First-principles data

DFT-r2SCAN predicts that Cu4InGaAl2S8 (No. 38) has a hole effective mass mh* harmonically averaged over directions of 0.567 m₀.
optB88-vdW predicts that Y3PS2 (No. 15) (remark: doubtful: it includes the strain energy of another functional's geometry) has a total-energy difference E − E(ordered Immm) of 0.054 meV per atom.
rev-vdW-DF2 predicts that Sr3Ta2HfO9 (No. 164) has an atomic volume of 13.5 A^3/atom.
DFT-HSE06 predicts that AgCu2GaS4 (No. 31) has a DOS within ~0.4 eV of EF of 0.497 states/eV per atom.